According to MN15-L, MoNbW8 [#2] has a theoretical band gap Eg of 0.0 eV.
At the SCAN0 level, IrRb4O4 [#12] shows a theoretical band gap Eg of 3.6 eV.
At the HSEsol+SOC level, AgSb3 [#123] shows a theoretical band gap Eg of 0.0 eV.
In the lab, Bi2O3 (phase not stated) shows a band gap of 2.8 eV (n-type). At the PBEsol+D3(BJ) level, Bi2O3 [#167] shows a theoretical band gap Eg of 2.1 eV.
At the HSE06 hybrid DFT level, SbScO3 [#160] shows a theoretical band gap Eg of 4.7 eV.
At the HISS level, In2GaN3 [P3m1] shows a theoretical band gap Eg of 1.8 eV.
According to AM05, Mo2AsP [#31] has a theoretical band gap Eg of 0.0 eV.
According to GGA-PBEsol, Na2KP [#59] (+0.75% equibiaxial strain in (001)) has a theoretical band gap Eg of 0.3 eV.
At the PBEsol+DMFT level, CaTiSb2 [R3m] shows a theoretical band gap Eg of 0.0 eV.
According to MS-PBEl, CuCsS [#63] has a theoretical band gap Eg of 1.9 eV.
According to HSE06 hybrid DFT, Hg5MgS2Te4 [#156] has a theoretical band gap Eg of 0.0 eV.
At the HISS level, Fe2Zn2OSe3 [C222] (remark: doubtful) shows a theoretical band gap Eg of 2.6 eV.
In the lab, GaN (P63mc) shows a band gap of 3.45 eV (298 K, direct). According to HSE06 hybrid DFT, rocksalt GaN has a theoretical band gap Eg of 1.9 eV.
At the HSE06 hybrid DFT level, Bi2Ag2Ba2Se5S [#6] shows a theoretical band gap Eg of 1.5 eV.
At the HSE06+D3(BJ) level, Ti3S2Se4 [#156] (+1% (0001) biaxial strain, out-of-plane dimension fixed) shows a theoretical band gap Eg of 0.0 eV.
At the HSE06+D3(BJ) level, Nb3HfS6Te2 [#156] shows a theoretical band gap Eg of 0.0 eV.